ScHfC2 [P63/mmc]; r2SCAN+rVV10; ΔEf -0.7 eV atom⁻¹
BiGaF6 [R-3]; DFT-HSE06; cell length a 5.640 Å; unit cell dimension c 14.39 Å; calculated density 4.934 g/cm3; mean distance to the closest neighbouring atom 1.943 Å; minimum first-shell coordination distance d_min of Bi 2.266 Å; maximum first-shell bond length around bismuth 2.266 Å
HgZnSe2 [P3m1, No. 156]; MN12-SX; calculated Eg^dir 0.577 eV
In3Ga2As2Bi3 [R3m, No. 160]; SevenNet-0 (machine-learned potential); min. optical phonon freq. at Γ (imag. as negative) 19.94 cm-1
MoTiReS6 [P3m1, No. 156]; MS-B86bl (remark: doubtful); spin polarization near the Fermi level 34.14 %
Al5Sb2As3 [Cm, No. 8]; r2SCAN+D3(BJ)+SOC (remark: doubtful: it includes the strain energy of another functional's geometry); ΔEf -0.4 eV atom⁻¹
Ca2BaI4Br2 [C2, No. 5]; r2SCAN+D4 (remark: doubtful); effective mass of electrons 0.77 mₑ
In5N2P3 [R3m]; DFT-r2SCAN; calculated density 5.390 g/cm3; mean distance to the closest neighbouring atom 2.339 Å; cell length a 3.917 Å; unit cell dimension c 48.35 Å; avg. 1NN shell distance (In site) 2.399 Å
niobium monoxide [Pm-3m, No. 221], P = 5 GPa; DFT-PBEsol; room-temperature resistivity 14 uOhm cm [expt.: NbO (NaCl type, Pm-3m) at ambient pressure: resistivity = 13 μΩ cm (300 K)]
tetracyanoethylene [P2_1/c, No. 14], P = 2 GPa; PET-OMat-S+D3(BJ) (machine-learned potential) (remark: without LO-TO splitting); highest Γ-point phonon frequency 2296 cm-1
Cd4S3Se [I4/mmm, No. 139], [100] axis strained by +2%, remaining dimensions unchanged; HISS; calculated Eg^dir 2.074 eV; total energy per atom referenced to zero strain 3.200 meV atom⁻¹; longitudinal stress in uniaxial tension (+) or compression (−) 2.370 GPa
SnTiSe4 [C2/m, No. 12]; r2SCAN+D3(BJ); density of states N(E) averaged over approximately EF ± 0.2 eV 0.275 states/eV per atom; isotropic shear modulus μ (Hill approximation) 16.99 GPa; Hill Young's modulus EH 43.59 GPa; Poisson's ratio νH in the Hill approximation 0.283
CaSbO2Cl [P2_1/m, No. 11], -2% (001) biaxial strain; PBEsol+D3(BJ); calculated Eg^dir 3.737 eV
pyrochlore lutetium titanate, [001] axis strained by +1%, remaining dimensions unchanged; DFT-r2SCAN; min. optical phonon freq. at Γ (imag. as negative) -29.97 cm-1; orientationally averaged electronic relative permittivity εr,∞ 5.477; n∞ (orientational average) 2.340; birefringence (ne − no) 0.009
NiRu2Mo [P-6m2, No. 187], P = 3 GPa; r2SCAN+rVV10; calculated Eg 0.0 eV
Hf3V3C5N [P4/mmm]; r2SCAN+D3(BJ) (remark: doubtful); net magnetic moment μ 0.2 Bohr magnetons per atom